Calculated properties

formula; symmetry; system; lab value; functional; remark; result
BaCa2MgSnSiO8; P3; -; -; DFT-LDA; doubtful; hole mass (harmonic mean over directions) 3.040 m_e
tetragonal BaO2; I4/mmm; (100) surface, 3.8 Å film; -; HSE06 hybrid DFT; -; electron affinity 1.21 eV
orthorhombic PbO2; Pnma, orthorhombic; (001)-oriented surface, t_film = 5.6 Å; bulk PbO2 (β, P42/mnm): optical gap = 1.7 eV; DFT-LDA; doubtful: the gap is so narrow that the bands may be crossed or inverted; calculated band gap 0.08 eV
orthorhombic Ti5Te; Cmmm, orthorhombic; (100)-oriented surface, t_film = 4.0 Å; -; MVS; -; work function 3.81 eV
trigonal NbW3S6Se2; P3m1, trigonal; -; -; rVV10; -; density of states within about 0.4 eV of the Fermi level 0.219 states/eV per atom
monoclinic Pt3Cu2; C2/m, monoclinic; -; -; PET-OMat-S (machine-learned potential); -; volume 14.3 Å³/atom
monoclinic Ti3SiO8; P2/m, monoclinic; neutral O vacancy defect (site 2 of 4), 48-atom supercell, referenced to the pure elements; -; r2SCAN+D3(BJ); -; formation energy 5.36 eV
RbLiH2Cl4; I222; -; -; r2SCAN meta-GGA; -; bulk modulus 15 GPa
tetragonal RuCu3Al4; P4/mmm, tetragonal; substitutional In on the Al site, sublattice concentration 1/16; -; HSE06 hybrid DFT; -; substitution energy 1.13 eV
trigonal Ga6TeSe2S3; P3m1, trigonal; -; -; r2SCAN+D3(BJ); -; formation energy -0.66 eV/atom
tetragonal KHBr2; I4/mcm, tetragonal; (100)-oriented surface, t_film = 7.3 Å; -; PET-MAD-S 1.6 (machine-learned potential); -; surface energy 0.11 J/m2
tetragonal V5B2C; I4/mcm, tetragonal; -; -; DFT (PBEsol); -; formation energy -0.61 eV/atom
hexagonal YSc2Al6; P6/mmm, hexagonal; (10-10)-oriented surface, t_film = 13.4 Å; -; r2SCAN+SOC; doubtful: it includes the strain energy of another functional's geometry; surface energy 1.36 J/m2
monoclinic Au2Pd3Sn2; C2/m, monoclinic; -; -; PET-OMAD-S (machine-learned potential); -; lowest optical phonon at the zone centre (negative if imaginary) 51.33 cm⁻¹
tetragonal BeHg3S4; I-42m, tetragonal; -; -; r2SCAN meta-GGA; -; mean electron effective mass 0.11 m_e
rhombohedral InGaAl3P5; R3m, rhombohedral; (11-20)-oriented surface, t_film = 5.9 Å; -; HSE03; -; calculated smallest direct gap 1.071 eV
monoclinic SbAsTe3; C2/m, monoclinic; substitutional Pb on the Sb site, sublattice concentration 1/6; -; r2SCAN+D3(BJ); -; "calculated widest gap near the Fermi level 0.301 eV; calculated gap between filled and empty levels 0.000 eV"
chalcopyrite AgAlSe2; -; substitutional In on the Al site, sublattice concentration 1/10; -; r2SCAN meta-GGA; -; substitution energy 0.88 eV
Ti3Ir2Pt; -; (101) film, film thickness ca. 11 Å, Miller indices {301} in the underlying tetragonal lattice, Rh substitution at the outermost Ir positions; -; vdW-DF2; -; work function 4.48 eV
orthorhombic SrIrSi2Ge; Fmm2, orthorhombic; -; -; DFT (PBEsol); -; volume 18.6 Å³/atom
MgS2; Pa-3; (001) surface, 12.1 Å film; -; DFT (PBEsol); -; surface energy 0.47 J/m2
monoclinic YAgSn2S4; P2/m, monoclinic; -; -; BEEF-vdW; -; volume 24.0 Å³/atom
trigonal Pt3Ni4Ge4; P3m1, trigonal; substitutional Pd on the Pt site (14-fold site), sublattice concentration 1/9; -; HSE06 hybrid DFT; doubtful: it includes the strain energy of another functional's geometry; substitution energy -0.12 eV
rhombohedral La2Pd6P; R-3m, rhombohedral; -; -; r2SCAN+SOC; -; volume 18.5 Å³/atom